r²SCAN gives Hf5ZrGa3N3 [Cm] a calculated density of 10.99 g/cc, a mean nearest-neighbour (NN) spacing of 2.395 Å, an a of 5.545 Å, a unit-cell parameter b of 9.603 Å, a cell parameter along the c axis of 7.248 Å and a β angle of the conventional unit cell of 104.8 degrees.
SevenNet-l3i5+D3(BJ) (machine-learned potential) predicts that BiSF [#156] has a volume per atom of 20.1 Å³ per atom.
PET-OMat-S (machine-learned potential) gives Ti2InC [P63/mmc] a volume per atom of 15.2 Å³ per atom.
HSEsol+SOC gives Ga₄HgAs₄Se [#160] a calculated minimum direct band gap of 0.702 eV.
HSE predicts that TaTl₂AgO₄ [#8] has a calculated bandgap energy of 3.47 eV.
GGA-PBEsol predicts that BiCaSrBr [#160] has a direction-averaged hole mass mh (harmonic mean) of 0.277 m₀, a G_Hill of 11.12 GPa, a modulus of elasticity (Hill average) of 28.96 GPa, a C11 of 45.34 GPa and a C12 of 20.90 GPa.
LDA predicts that AlIrCoTi [#47] (same cell size and shape as TiCoNiAl) has a magnetization M of 0.01 Bohr magnetons per atom.
BLYP predicts that Ba3Hf2SnO9 [P-3m1] (remark: doubtful: it includes the strain energy of another functional's geometry) has a formation enthalpy of -3.20 eV/atom.